First-principles data

Within r2SCAN ΔSCF on r2SCAN+rVV10 geometries, a C atom (in C2H6AlO; bonded to 3 H and O) of the adsorbed product of the step O-AlMe2* + H2O2 → O-AlMe(OMe)* + H2O (earlier: AlMe3 monomer binds at O-H and loses Me as CH4) on hydroxylated α-Al2O3(0001), with 15.3 bridging OH per nm² (coverage 0.73 per nm²) (remark: not checked against measurements; the product may have lower forms) is found to have a ΔE$_B$(C 1s) relative to gaseous Me3Al (reference C bound to 3 H and Al) of 1.04 eV, a C 1s XPS binding energy shift due to initial-state effects, relative to C attached to 3 H and Al in trimethylaluminum (TMA) vapor of 1.35 eV and a screening contribution to the C 1s CLS relative to gas-phase trimethylaluminum (C bonded to 3 H and Al) of -0.31 eV.
(0001)-oriented wurtzite Al$_{0.67}$Sc$_{0.33}$N between shorted (111)-oriented platinum electrodes (8 cation planes thick, ordered alloy with zigzag chains of the rarer cation, fcc Pt strained to fit the film, single domain, with 1/3 F added for each outermost cation at its top interface) was studied in r2SCAN+rVV10 (remark: not checked against measurements; an interface reacted; such voltages were far off in lab checks, mostly with the wrong sign), where its V$_{bi}$ at D = 0 (top electron barrier minus bottom) equals -0.49 V.
Within RPBE + harmonic transition-state theory on rescaled r2SCAN geometries and vibrations, boron interstitial migration in AlCTa$_2$ (P6$_3$/mmc) (kick-out configuration with B in place of C at the energy minimum, transport in the fastest direction, lying within the (001) plane) (remark: not checked against measurements; the lowest interstitial has a host atom off its site, which may take a high barrier to reach; in the undisturbed crystal it would dissolve less, bind to vacancies more strongly and perhaps move faster; most of the impurity would be trapped at vacancies, so a measured diffusivity would be lower; reaching this path from the most stable site may cost more) is found to have a log10 of the diffusion coefficient in m²/s at 100 °C of -23.9, a log10 of the diffusion coefficient in m²/s at 400 °C of -16.2, a log10 of the diffusion coefficient in m²/s at 800 °C of -12.7, an effective activation energy of diffusivity, −k$_B$ d(ln D)/d(1/T), at 400 °C of 1.28 eV and a base-10 logarithm of the Arrhenius prefactor for diffusion in m²/s at 400 °C of -6.7.
fluorine substituting for oxygen in amorphous In$_2$O$_3$ (O site whose first shell was In at 2.12, 2.12, 2.18 and 2.25 Å, electron chemical potential at the CBM, atomic chemical potentials set by ½F$_2$ and ½O$_2$) was studied in HSE06 (relaxed in HSE06) (remark: a learned potential made the glass; not checked against measurements; one site in one model), where its E$_f$ (q = +1) equals -1.44 eV.
Within DFT-HSE06, carbon substituting for oxygen complexed with sulfur substituting for oxygen in monoclinic Ga$_2$O$_3$ (charge +1, spin 1/2, on the O site with 3 Ga at a mean 1.91 Å and the O site with 3 Ga at a mean 1.91 Å, about C1 symmetry, nucleus: Ga with 5 O at 1.92 to 2.02 Å, 2.64 Å from the atom with the most spin) (remark: this charge is never the stable one; the isotropic part lacks core polarization) is found to have a ⁶⁹Ga isotropic hyperfine coupling of 34.2 MHz and a ⁶⁹Ga anisotropic hyperfine parameter b (A∥ = a + 2b) of 7.40 MHz.
An In atom (bonded to 5 O at 2.03 to 2.23 Å) in In-Zn-O in the amorphous phase (In:Zn at. ratio 2:1) (defect-free, melt-quenched sample 5) was studied in HSE06 on r2SCAN geometries (remark: such values missed their lab check, which had only other elements; a learned potential made the glass), where its quadrupole coupling constant C_Q of ¹¹⁵In equals -238 MHz.
The recoil ejection of Al from the surface of initially bare Al(111), then modified (added F: 29.0 per nm²) (kick along the outward normal to the Al atom, which has 6 Al-F and 3 Al-Al bonds to the surface and lies 0.98 Å below the highest atom, 0.83 nm² cell at 0 K, one trajectory after a recoil of 22.91 eV) was studied in r2SCAN molecular dynamics, where its pull-back force on Al at 4.28 fs equals 7.74 eV/Å, its pull-back force on Al at 8.94 fs equals 2.50 eV/Å, its pull-back force on Al at 13.04 fs equals 0.77 eV/Å, its pull-back force on Al at 18.05 fs equals 4.25 eV/Å, its pull-back force on Al at 22.48 fs equals 6.26 eV/Å and its pull-back force on Al at 28.44 fs equals 5.04 eV/Å.
Within DFT-r2SCAN, copper solute at the Σ3[1$\bar{1}$0](111) symmetrical tilt grain boundary in body-centered cubic tantalum (1 solute atom per 0.76 nm²) (remark: only its sign was checked against measurements; the host has moments that may be an artifact) is found to have a Rice-Wang ΔW$_{sep}$ per solute, no solute migration to a better surface site after cleavage (< 0 embrittling) of 0.33 eV and a change in work of separation per area, solute retained at the site exposed by cleavage of 0.07 J/m2.
Within RPBE on rescaled r2SCAN geometries, the bound O–vacancy pair, with the vacancy on the Nb site, in NNb (P$\bar{6}$m2) (remark: not checked against measurements) is found to have a log₁₀ c$_v$ for 50% O trapping at 100 °C (c$_v$ in vacancies per host atom) of -13.7, a log₁₀ c$_v$ for 50% O trapping at 400 °C (c$_v$ in vacancies per host atom) of -8.0 and a log₁₀ c$_v$ for 50% O trapping at 800 °C (c$_v$ in vacancies per host atom) of -5.4.
Hacac adsorbed on Al/Ru-terminated RuAl(110) (Hacac: acetylacetone (enol)) was studied in rev-vdW-DF2 (remark: this method missed its lab check on binding energies), where its adsorption free energy in the harmonic approximation at 200 °C and 10 Pa equals -0.27 eV, its adsorption free energy in the harmonic approximation at 300 °C and 10 Pa equals 0.04 eV and its adsorption free energy in the harmonic approximation at 400 °C and 10 Pa equals 0.35 eV.
A native phosphorus interstitial in zinc-blende GaP (spin state with total moment 0 μB for defect charge +1 and 1 μB for defect charge 0, metastable form of the defect at charge +1) was studied in DD-r2SCAN (remark: such values missed their lab check), where its vertical optical emission energy, conduction band to defect, charge +1 before capture equals 1.69 eV, its E$_{opt}$ (vertical), electron photoionization to the conduction band from charge 0 equals 2.18 eV, its vertical emission energy for radiative capture of a hole by the defect in charge state 0 equals 0.17 eV and its Franck-Condon photoionization energy for hole release from charge +1 equals 0.67 eV.
Within optB88-vdW//rev-vdW-DF2, Ir(C2H4)2(acac) adsorbed on Ir(211) precovered with 1.6 acac per nm² (1.82 nm² cell, acac: acetylacetonate) (remark: the same calculation in rev-vdW-DF2 missed its lab check on clean surfaces; the layer has a lower arrangement that the search missed; the search may have missed a lower arrangement of the layer) is found to have an adsorption energy E$_{ads}$ (negative = bound) of -2.60 eV.
Within DFT-HSE06, iridium substituting for molybdenum in 3R-MoS$_2$ (remark: spin-orbit coupling matters here, and is left out; less sure for a partly filled d or f shell) is found to have a (0/+1) donor level above the valence band of 0.40 eV, a donor ionization energy (0/+1) of 0.89 eV, an acceptor ionization energy (−1/0) of 0.81 eV and a (−1/0) acceptor level below the conduction band of 0.48 eV.
Within transition-state theory on r2SCAN+rVV10, the reaction O-AlMe(OiPr)* + H2O → O-Al(OH)(OiPr)* + CH4 (co-reactant's ligand exchange; following O-H* + AlMe2(OiPr) → O-AlMe(OiPr)* + CH4; the grafted Al is bonded to one O and one OH of the surface) on hydroxylated hexagonal La$_2$O$_3$(0001) (10.0 OH nm⁻²) (in-plane supercell area 1.20 nm²) (remark: this method missed its lab check on barriers) is found to have a log₁₀ of the rate of crossing the barrier from the gas, per free site, in s⁻¹, at p = 1 Torr and T = 100 °C of -2.3, a log₁₀ of the rate of crossing the barrier from the gas, per free site, in s⁻¹, at p = 1 Torr and T = 200 °C of -1.5, a log₁₀ of the rate of crossing the barrier from the gas, per free site, in s⁻¹, at p = 1 Torr and T = 300 °C of -1.0, a log₁₀ of the rate of crossing the barrier from the gas, per free site, in s⁻¹, at p = 1 Torr and T = 400 °C of -0.6, a log10 k$_{ads}$→TS (k in s⁻¹) at 100 °C of -1.4 and a log10 k$_{ads}$→TS (k in s⁻¹) at 200 °C of 1.5.
Within DFT-PBEsol, substitutional antimony complexed with substitutional silicon in Ge-I (at the measured lattice, charge +1, C3v symmetry, local vibrational mode: the highest of 2, 2-fold degenerate) is found to have a harmonic vibrational frequency (64-site supercell, single k-point) of 382 cm-1.
A Zn atom (bonded to 4 O; 3.32 Å from the defect) at an O vacancy (charge +2; the missing O was bonded to 3 In; nearest metals In at 2.2 Å, In at 2.4 Å, In at 2.7 Å, Ga at 2.8 Å and Zn at 3.3 Å) in amorphous oxide with a metal composition of In:Ga:Zn = 2:3:1 was studied in LAK on r2SCAN geometries (remark: such values missed their lab check; a learned potential made the glass; the sign means little, as η is near 1), where its ⁶⁷Zn quadrupole coupling constant (C_Q) equals 23.6 MHz.
Within ωB97M-V/SMD//B3LYP-D4, H$_2$PO$_4$⁻-induced splitting of the B–O bond in the borosilicate glass model B(OH)F-OSi(OH)$_3$ under aqueous conditions (3 additional explicit water molecules, 1 M etchant, associative mechanism) (remark: this method missed its lab check; the change with temperature is unreliable) is found to have a Gibbs free energy of activation ΔG‡ at 80 °C for the greatest climb from the reactants or any previously reached minimum of 40.6 kJ/mol, a log10 of the per-bond transition state theory rate in s⁻¹ at 80 °C in 1 M etchant of 6.9, a Gibbs free energy of activation ΔG‡ at 160 °C for the greatest climb from the reactants or any previously reached minimum of 44.7 kJ/mol and a log10 of the per-bond transition state theory rate in s⁻¹ at 160 °C in 1 M etchant of 7.6.
the W monomer on a monolayer of Ir strained pseudomorphically to Cu(111) was studied in r2SCAN+rVV10 (remark: this method missed its lab check on metal adatoms; the adatom is metastable, as it's lower once it enters or rearranges the surface; the adatom is partly embedded, or the surface buckles under it; the added element's arrangement is assumed), where its adatom adsorption energy, E$_{ads}$ = E(slab+atom) − E(slab) − E(atom) equals -6.695 eV.
Within DFT-r2SCAN, F on O's site in a stack of monoclinic HfO$_2$(010) between TiN(001) electrodes with 7.5 more O per nm² (in m-HfO$_2$, 4.5 Å from the outermost atomic plane of the electrode at interface 1, coordinated by 3 Hf, 9.4×10¹³ cm⁻²) (remark: one site in one model; includes a wider rearrangement of the stack; only its sign was checked against measurements) is found to have an electron barrier shift (positive for an increase in effective work function) of -0.30 eV.
Within DFT-r2SCAN, an O atom (bonded to 2 In and 1 Ga; 3.47 Å from the defect) at an O vacancy (charge +2; the missing O was bonded to 3 In; nearest metals In at 2.1 Å, In at 2.2 Å, In at 2.4 Å, Ga at 3.2 Å and In at 3.3 Å) in non-crystalline InGaZnO$_4$ (remark: not checked against measurements; a learned potential made the glass; without the cell's charged background, about 0.2 eV higher per unit of positive charge; with the core hole its sign may differ) is found to have an initial-state O 1s binding energy relative to the average for oxygen in the defect-free film of 0.18 eV and an initial-state ΔBE(O 1s) vs. the same atom without the defect of 0.19 eV.
Au on Sn's site in rutile SnO2 (P42/mnm) (charge 0, spin 1/2, about C2h symmetry, nucleus: O with 1 Au at 2.02 Å and 2 Sn at 2.09 Å, 2.02 Å from the atom with the most spin, mean of 2 alike) was studied in DFT-HSE06, where its site-projected net spin of p character (PAW sphere) equals 0.018 electrons.
The reaction Cl(g) → Cl(surface) on 3.3 Cl atoms nm⁻² on initially bare Si$_{0.5}$Ge$_{0.5}$(100) with p(2×2) buckled dimers (1.23 nm² slab cell) was studied in RPBE//r2SCAN+rVV10 (remark: r2SCAN+rVV10 missed its lab check on metals; one random arrangement of the alloy), where its ΔE$_r$ averaged over coverage from 0 to this value equals -3.46 eV.
Within TASK on r2SCAN geometries, heavily aluminum-doped ZnTe (F-43m, 1.1×10²¹ dopant atoms/cm³ on 6.25% of the zinc sites) (neutral dopants in a periodic supercell, lattice constants fixed at the undoped r2SCAN+rVV10 values, without SOC) (remark: not checked against measurements) is found to have a cell volume times rms matrix element of the dopant potential between conduction states separated by 1.03 Å⁻¹ and lying 0.39 eV from the band edge of 18 eV Å³.
Within r2SCAN+rVV10, MoO$_2$Cl$_2$ adsorbed on the clean NiO(100) surface (0.73 intact molecules per nm²) (remark: no Hubbard U) is found to have a minimum Cl-Ni distance between adsorbate Cl and surface Ni of 2.37 Å, a minimum O-Ni distance between adsorbate O and surface Ni of 2.03 Å, a minimum Mo-O distance between adsorbate Mo and surface O of 2.00 Å, a largest Mo-Cl bond length change, adsorbed minus free molecule of 0.215 Å and a largest Mo-O bond length change, adsorbed minus free molecule of 0.057 Å.
An O atom (bonded to 2 Al at 1.75 to 1.76 Å and 1 Hf at 2.11 Å; 2.4 Å from the defect's centre; 0.9 Å into the amorphous Al2O3 from the interface) at interstitial H (charge -1; 0.1 Å into the amorphous HfO2 from the interface) in a stack of amorphous HfO2 on amorphous Al2O3 was studied in r2SCAN ΔSCF on HSE06 geometries (remark: atoms' shifts narrowly missed their lab check; one small model of the interface; includes a wider rearrangement of the stack), where its E$_B$(O 1s, with defect) − E$_B$(O 1s, same atom without defect) equals -0.54 eV.
Within r2SCAN+rVV10, one H2 molecule on free-standing graphene with a divacancy whose 4 rim atoms each carry one H (at the equilibrium physisorption geometry) is found to have a r_HH of the molecule of 0.744 Å, a displacement of the most displaced sheet atom of 0.01 Å and a total magnetic moment of 0.00 μ_B.
the splitting of surface-bound Ta(CH$_3$)$_3$Cl$_2$ into adsorbed Ta(CH$_2$)(CH$_3$)$_2$Cl$_2$ and one hydrogen adatom on the aluminum-terminated (110) face of Al$_3$Ta precovered with 7.2 chlorine atoms per square nanometer (slab cell with a surface area of 1.4 nm²) was studied in r2SCAN+rVV10//rev-vdW-DF2 (remark: the same calculation in rev-vdW-DF2 missed its lab check on clean surfaces' barriers; the layer has a lower arrangement that the search missed; the surface itself rearranges; counts from the reactant's rearranged layer; may include a further rebuilding of the surface; a lower path may have been missed), where its TS energy vs. gas-phase reactant equals 0.95 eV.
polar orthorhombic (Pca21) Hf0.5Zr0.5O2 with Sc on 6.25% of the cation sites and H on 3.12% of the anion sites (stress-free, one quasi-random Hf15Zr15Sc2O62H2 cell) was studied in DFT-HSE06 (remark: not checked against measurements), where its one third of the trace of the optical dielectric tensor equals 4.55.
gaseous GaMe2(StBu) (name: (tert-butanethiolato)dimethylgallium) was studied in binary-encounter-Bethe (BEB) theory on G0W0 levels//ωB97X-D3(BJ) (remark: not checked against measurements), where its k$_{iz}$ (Maxwellian, T$_e$ = 2 eV) equals 8e-16 m³/s, its k$_{iz}$ (Maxwellian, T$_e$ = 3 eV) equals 6e-15 m³/s, its k$_{iz}$ (Maxwellian, T$_e$ = 5 eV) equals 3.7e-14 m³/s and its k$_{iz}$ (Maxwellian, T$_e$ = 10 eV) equals 1.9e-13 m³/s.
Si$_2$W (I4/mmm) (C11b, tension ∥ [111], all other σ$_{ij}$ = 0) was studied in DFT-PBEsol (remark: the same calculation in r2SCAN missed its lab check; in r2SCAN an instability sets in before the peak), where its ideal tensile strength (ITS, first local maximum in true stress) equals 40.4 GPa.
Interstitial H in Cu2O (Pn-3m) (net spin 1 μB at charge 0 and 0 μB at charge -1, in a metastable form at charge 0) was studied in DD-r2SCAN (remark: one vibration describes it poorly; such values missed their lab check), where its 1D effective phonon energy ħΩ, charge 0, 0/-1 CCD equals 15 meV, its S (q = -1, from the q = 0 geometry) equals 15, its 1D effective phonon energy ħΩ, charge -1, 0/-1 CCD equals 15 meV and its emission FWHM at 0 K for electron capture in charge state 0 equals 0.13 eV.
Ruthenium in an interstitial position in CdMg$_3$Te$_4$ (P$\bar{4}$3m) (atomically ordered alloy) was studied in r2SCAN+rVV10 (remark: the spin is unsure; a lower state may be missing), where its N$_{unpaired}$ (q = +2) equals 0.0, its N$_{unpaired}$ (q = +1) equals 3, its N$_{unpaired}$ (q = 0) equals 2, its N$_{unpaired}$ (q = -1) equals 1, its m$_{loc}$(Ru), q = +1, PAW-sphere projection equals 2.27 μ_B and its m$_{loc}$(Ru), q = 0, PAW-sphere projection equals 1.73 μ_B.